Calculated properties

Within r²SCAN, oxygen vacancy with 2 incorporated hydrogen atoms near the interface of amorphous Al2O3 on amorphous InGaZnO4 (within non-crystalline InGaZnO4, 1.6 Å from interface no. 2) (remark: one site in one model; one charge is only metastable; the glass itself may hold the carrier; the passivant doesn't stay bonded at the defect; a nearby site is lower; a lower state of another sort isn't counted; includes a wider rearrangement of the stack; an unsure charge correction; the same calculation in HSE06 missed its lab check) is found to have an E_t − E_v (+4/+2), a-InGaZnO4 of 1.58 eV.
Within HSE, a Ga vacancy with added H near the interface of amorphous SiO2 on amorphous InGaZnO4 (model 2) (within non-crystalline InGaZnO4, 2.4 Å from interface no. 1) (remark: one site in one model; a metastable level; the defect moves or rebonds away from this site; includes a wider rearrangement of the stack; this method missed its lab check) is found to have an E_t − E_v (+1/0), a-InGaZnO4 of 1.36 eV.
O vacancy near the amorphous HfO2/amorphous InGaZnO4 interface (4.0 Å deep in the a-InGaZnO4 layer measured from interface 1, bonded to 3 Ga) was studied in HISS (remark: one site in one model; a metastable level in HSE06; the glass itself may hold the carrier; not converged with the cell's size; the same calculation in HSE06 missed its lab check), where its E_t − E_v (+1/0), a-InGaZnO4 equals 2.67 eV.